DFT (r2SCAN) run on GaAs (F-43m), Cr on Ga's site at the As core of the 90° Shockley partial, Burgers vector 1/6⟨112⟩, line along ⟨110⟩, glide plane (111), core structure: glide set, with the double-period reconstruction, one defect per 16.0 Å of line (remark: this method missed its lab check in Si; includes the potential of a charged line, which depends on the cell) finished: binding energy to the dislocation (positive = attractive) at a Fermi level 0.2 eV above the VBM = 0.80 eV, binding energy to the dislocation (positive = attractive) at a Fermi level 0.82 eV above the VBM = 1.40 eV
HSE06 on r2SCAN geometries run on Si (Fd-3m), substitutional Te on the Si site at the interstitial-type Frank partial dislocation, Burgers vector 1/3⟨111⟩, line along ⟨110⟩, fault plane (111), core structure: 5/7 ring, with every atom fourfold, one defect per 15.4 Å of line (remark: the same calculation in r2SCAN missed its lab check) finished: binding energy to the dislocation (positive = attractive) at a Fermi level 0.19 eV above the VBM = 0.55 eV, binding energy to the dislocation (positive = attractive) at a Fermi level 0.8 eV above the VBM = 1.24 eV
dielectric-dependent r2SCAN hybrid on r2SCAN geometries run on GaN (P6_3mc), Li_i at the mixed-type threading dislocation (b = a+c), Burgers vector 1/3⟨11-23⟩, line along [0001], glide plane (1-100), lowest core structure found, one defect per 10.4 Å of line (remark: the same calculation in r2SCAN missed its lab check in Si; may not be converged with the cell's size) finished: binding energy to the dislocation in charge state +1 (positive = attractive) = 1.94 eV
RPBE on PBEsol geometries run on W (Im-3m), interstitial S at the 1/2⟨111⟩ 71° mixed dislocation, Burgers vector 1/2⟨111⟩, line along ⟨111⟩, glide plane (110), one defect per 8.2 Å of line (remark: the same calculation in r2SCAN missed its lab check) finished: E_b to the dislocation, positive if attractive = 5.88 eV
DFT (r2SCAN) run on SiC (P6_3mc), V_C in the Si core of the 90° basal-plane Shockley partial dislocation, 4H polytype, Burgers vector 1/3⟨1-100⟩, line along ⟨11-20⟩, glide plane (0001), core structure: glide set, with the double-period reconstruction, one defect per 12.3 Å of line (remark: this method missed its lab check in Si) finished: binding energy to the dislocation (positive = attractive) at a Fermi level 0.48 eV above the VBM = 1.47 eV, binding energy to the dislocation (positive = attractive) at a Fermi level 2.4 eV above the VBM = 2.99 eV
DFT (PBEsol) run on Al (Fm-3m), Al vacancy at the 1/2⟨110⟩ 60° dislocation, Burgers vector 1/2⟨110⟩, line along ⟨110⟩, glide plane (111), one defect per 8.5 Å of line (remark: the same calculation in r2SCAN missed its lab check) finished: E_b to the dislocation, positive if attractive = 0.22 eV
r2SCAN on PBEsol geometries run on Mo (Im-3m), Cu on Mo's site at the 1/2⟨111⟩ 71° mixed dislocation, Burgers vector 1/2⟨111⟩, line along ⟨111⟩, glide plane (110), one defect per 8.1 Å of line (remark: this method missed its lab check in other metals) finished: E_b to the dislocation, positive if attractive = 1.10 eV
dielectric-dependent r2SCAN hybrid on r2SCAN geometries run on Ge (Fd-3m), Sb on Ge's site at the perfect screw dislocation, Burgers vector 1/2⟨110⟩, line along ⟨110⟩, core structure: glide set, reconstructed with a double period, one defect per 16.1 Å of line (remark: the same calculation in r2SCAN missed its lab check in Si; an electronic state is unsure) finished: binding energy to the dislocation in charge state +1 (positive = attractive) = 0.24 eV
RPBE run on Co (P63/mmc), Cr on Co's site at the basal ⟨a⟩ edge dislocation, Burgers vector 1/3⟨11-20⟩, line along ⟨1-100⟩, glide plane (0001), one defect per 8.7 Å of line (remark: the same calculation in r2SCAN missed its lab check in other metals; only the best place tried, as it's hardly bound or is repelled) finished: E_b to the dislocation, positive if attractive = -0.01 eV
DFT (PBEsol) run on Cu (Fm-3m), interstitial C at the 1/2⟨110⟩ edge dislocation, Burgers vector 1/2⟨110⟩, line along ⟨112⟩, glide plane (111), one defect per 8.7 Å of line (remark: the same calculation in r2SCAN missed its lab check) finished: E_b to the dislocation, positive if attractive = 0.40 eV